First-principles data

Crystal  System  Functional  Result
gas-phase insertion Ti(CH3)2Cp2 + SiCl2 → Ti(SiCl2CH3)(CH3)Cp2  -  ωB97X-D3(BJ)  Ti–C bond distance (reacting bond, first reactant) 2.14 Å; first-reactant Mayer bond order for the Ti–C bond that undergoes reaction 1.11; atomic charge of Ti in the first reactant from Hirshfeld population analysis 0.34 e
reactant complex of the gas-phase ligand exchange Ti(CH3)2Cp2 + AlH3 → TiH(CH3)2Cp + AlH2Cp  multiplicity: singlet  ωB97X-D3(BJ)  length of the Ti–C bond that is cleaved in the reaction 2.34 Å; Mayer bond order for the titanium–carbon bond that undergoes cleavage in the reaction 2.19; length of the Al–H bond that is cleaved in the reaction 1.60 Å; Mayer bond order for the aluminum–hydrogen bond that undergoes cleavage in the reaction 0.85; separation of the titanium and hydrogen atoms between which the reaction forms a bond 3.22 Å; Mayer bond order of the Ti–H bond formed in the reaction 0.10